Ta2Co3Au2 in R-3m; DFT-r2SCAN; V_zz at the Au nucleus: -8.37 ×10²¹ V/m²; (V_xx − V_yy)/V_zz at the Au site: 0.00